Computed values

r²SCAN+rVV10 gives Pca2₁ ZrO2 with 6.25% Gd on cation sites, compensated by vacancies on 1.56% of O sites (film orientation (001), +1% biaxial strain, Zr30Gd2O63 simulation cell, one quasi-random structure) a mean q_B(Gd) of 2.22 e, a mean q_B(Zr) of 2.69 e and a mean q_B(O) of -1.35 e.